PET-MAD-S 1.6 (machine-learned potential) gives V_Ga (q = 0) (next to 4 Al and 8 Ga) in tetragonal Ga6AlSn (P4/mmm) (32-atom cell, from the pure elements) (remark: doubtful: it relaxed to a cell whose proportions differ from the given one's by over 8%) a formation energy of -0.29 eV.
BEEF-vdW gives V_Pt (q = 0) (4-fold site) in tetragonal MgLa2Pt3Sn4 (P-4m2) (30-atom cell, from the pure elements) (remark: doubtful: it includes the strain energy of another functional's geometry) a formation energy of 2.17 eV.
LDA gives V_Zr (q = 0) (8-fold site) in hexagonal Zr5Pb3As (P63/mcm) (36-atom cell, from the pure elements) (remark: doubtful: it includes the strain energy of another functional's geometry) a formation energy of 2.67 eV.
SevenNet-0 (machine-learned potential) predicts that Ni_Cu (q = 0) (next to 8 Cu and 2 Ni) in triclinic LaNiCu11 (P-1) (26-atom cell, from the pure elements) has a formation energy of -0.14 eV.
r2SCAN+D3(BJ)-ATM gives V_O (q = 0) (site 4 of 4) in trigonal Mg4SnSiO8 (P3m1) (42-atom cell, from the pure elements) a formation energy of 3.58 eV.
rMS-RPBEl gives V_Au (q = 0) (next to 3 Au, 4 Ca, 3 In and 1 Pd) in trigonal Ca2PdAu3In2 (P3m1) (32-atom cell, from the pure elements) (remark: doubtful: it includes the strain energy of another functional's geometry) a formation energy of 0.95 eV.
r²SCAN predicts that a neutral vanadium antisite on the Ca site in tetragonal CaV2Ga4 (I4/mmm) (28-atom cell, from the pure elements) (remark: doubtful: the cells may be in different spin or electronic states, so their differences needn't come from the stated change) has a formation energy of 0.80 eV.
GGA-PBEsol gives V_S (q = 0) in orthorhombic CdHgSTe (I212121) (32-atom cell, from the pure elements) a formation energy of 1.66 eV.
LDA predicts that Al_In (q = 0) in cubic Zr6InAl (Pm-3) (32-atom cell, from the pure elements) (remark: doubtful: it includes the strain energy of another functional's geometry) has a formation energy of 0.25 eV.
SevenNet-l3i5 (machine-learned potential) predicts that a neutral Co vacancy in MnFe6Co (I4/mmm) (32-atom cell, from the pure elements) (remark: doubtful: it relaxed to a cell whose proportions differ from the given one's by over 8%) has a formation energy of 1.71 eV.
HSE gives V_Br (q = 0) in trigonal YInSnBr6 (P312) (27-atom cell, from the pure elements) a formation energy of 3.13 eV.
mBEEF predicts that O_i (q = 0) in tetragonal Ru2CuAl3 (P4/mmm) (24-atom cell, from the pure elements) (remark: doubtful: it includes the strain energy of another functional's geometry) has a formation energy of -2.06 eV.
HSE predicts that a neutral O interstitial in Nb10Mo (C2/m) (33-atom cell, Nb-rich) (remark: doubtful: it includes the strain energy of another functional's geometry) has a formation energy of -4.15 eV.
PET-OMAD-S (machine-learned potential) gives V_Se (q = 0) (6-fold site) in monoclinic In6Se3S2 (C2/m) (33-atom cell, from the pure elements) a formation energy of 1.73 eV.
r²SCAN predicts that a neutral N vacancy (site 1 of 3) in Nb5MoC3N3 (P3m1) (48-atom cell, from the pure elements) has a formation energy of 2.49 eV.
r2SCAN+D3(BJ) gives Mo_V (q = 0) (next to 6 S) in trigonal Mo2V2S7Se (P3m1) (36-atom cell, from the pure elements) a formation energy of 0.49 eV.
HSE predicts that a neutral As-on-Sc antisite in ScAsTe (P4/nmm) (24-atom cell, from the pure elements) (remark: doubtful: it includes the strain energy of another functional's geometry) has a formation energy of 4.61 eV.
MS-PBEl gives Ge_Al (q = 0) in monoclinic Hf4AlGe7 (C2) (48-atom cell, from the pure elements) (remark: doubtful: it includes the strain energy of another functional's geometry) a formation energy of 0.16 eV.
GGA-PBEsol predicts that V_Ir (q = 0) in tetragonal TiMo5Ir2 (P-4m2) (32-atom cell, from the pure elements) has a formation energy of 3.99 eV.
LDA predicts that S_Se (q = 0) (site 1 of 2) in rhombohedral Mo2S3Se (R3m) (36-atom cell, from the pure elements) (remark: doubtful: it includes the strain energy of another functional's geometry) has a formation energy of -0.64 eV.
GGA-PBEsol predicts that V_P (q = 0) in cubic Ag3PSe4 (P-43n) (32-atom cell, from the pure elements) (remark: doubtful: the cell's symmetry or starting geometry may have kept it from a lower structure) has a formation energy of 2.16 eV.
LDA gives Si_i (q = 0) in monoclinic SnGe10Si (Cm) (36-atom cell, from the pure elements) (remark: doubtful: it includes the strain energy of another functional's geometry) a formation energy of 2.51 eV.
PET-OMat-S (machine-learned potential) gives Hg_Te (q = 0) (site 6 of 7) in monoclinic Cd5Hg2Te7 (Cm) (42-atom cell, from the pure elements) a formation energy of 2.28 eV.
PET-OMat-S (machine-learned potential) predicts that V_In (q = 0) (site 3 of 6) in trigonal In6N5As (P3m1) (36-atom cell, from the pure elements) has a formation energy of 4.72 eV.